DFT results

Compound, Symmetry, System, Theory, Remark, Result
Pt2Cu3Ni3, Fmmm, -, r²SCAN+rVV10, -, formation enthalpy -0.1 eV/atom
Ti2Sn2Te3SSe4, P1, +3.6% shear strain between [010] and [001], DFT-r2SCAN, -, wavenumber of the lowest-lying optical phonon at the Brillouin zone centre (negative if imaginary) 30.59 cm^-1
ZrSe3, P21/m, "+2% uniaxial strain along [010], other dimensions held", rVV10, -, wavenumber of the lowest-lying optical phonon at the Brillouin zone centre (negative if imaginary) 38.91 cm^-1
Cu2Te2Se, R-3m, -, DFT-r2SCAN, -, mean density of states in a window of roughly ±0.2 eV centred on EF 0.550 states/eV per atom; polycrystalline shear modulus in the Voigt-Reuss-Hill approximation 12.60 GPa; Young's modulus (Voigt–Reuss–Hill average) 35.61 GPa; νH 0.413; longitudinal sound speed in the polycrystalline material 3.509 km/s; shear sound speed (polycrystalline) 1.350 km/s
SnGe, Cmc21, -, DFT-r2SCAN, -, mass per unit volume 5.667 g cm⁻³; mean nearest-neighbour (NN) spacing 2.718 Å; lattice parameter a 3.212 Å; lattice constant c 8.669 Å; mean distance between the tin site and the 4 closest atoms 2.792 Å
LiSbS2, Pnma, -, HSE06+D3(BJ), -, electron effective mass 0.37 m_0
Zr6Mn2FeRh3, Cmmm, -, DFT-r2SCAN, "doubtful: a missing or small moment may come from starting with too little spin, or none", Zr2MnRh–Zr2FeRh mixing energy (P4/mmm endmembers as reference) 20.85 meV/atom
AgMnAlTe3, P1, -, SevenNet-l3i5 (machine-learned potential), -, polycrystalline shear modulus in the Voigt-Reuss-Hill approximation 14.45 GPa; Young's modulus (Voigt–Reuss–Hill average) 38.77 GPa; νH 0.342; longitudinal sound speed in the polycrystalline material 3.455 km/s; shear sound speed (polycrystalline) 1.695 km/s; θD from the mean sound velocity 179.4 K